Computed values

W4B6O15 in R3, No. 146 by r2SCAN+U => largest atom-resolved magnetic moment 1.36 μ_B, saturation magnetization 0.00 T, ferromagnetic stabilization energy relative to the lowest competing magnetic order -343 meV per magnetic atom
RbLiFe2O4 in P6322 by r2SCAN+U => enthalpy of formation -1.84 eV/atom
Cr-Pt compound CrPt in P4/mmm, No. 123 by PBEsol => magnetic moment per atom 0.00 Bohr magnetons per atom
Hf-Ga compound Hf2Ga3 in Fdd2, No. 43 by r2SCAN => enthalpy of formation -0.56 eV/atom
SrFeN in Cmcm by r2SCAN => largest atom-resolved magnetic moment 2.34 μ_B, saturation magnetization 0.00 T, ferromagnetic stabilization energy relative to the lowest competing magnetic order -62 meV per magnetic atom
Sb2Po2Se in Pnma, No. 62 by r2SCAN+D4 => volume per atom 34.4 Å^3/atom
FeGeF7 in C2221, No. 20 by r2SCAN+U+rVV10 => magnetic moment per atom 0.00 Bohr magnetons per atom
NiFeHTeO6 in P21, No. 4 by r2SCAN+U => enthalpy of formation -1.34 eV/atom
tantalum gallium germanide (Ta2Ga4Ge) in Cmcm, No. 63, spin polarization neglected by r2SCAN => ρ 10.72 g/cm³, cohesion energy 4.64 eV/atom, electronic DOS g(EF) 0.163 per eV per atom
indium oxide (In2O3) in P42/nmc, No. 137 by r2SCAN => ρ 6.82 g/cm³, cohesion energy 4.34 eV/atom [measured: In2O3 (D5_3, Ia-3): density 7.179 g/cm³; In2O3 (cubic, Ia-3): cohesive energy 2152 kJ/mol (atomization energy at 0 K)]
PIO4 in I-4 by r2SCAN => enthalpy of formation -1.34 eV/atom
nickel tin oxide (Ni2SnO5) in C2/c, No. 15 by r2SCAN+U+rVV10 => theoretical energy band gap 0.00 eV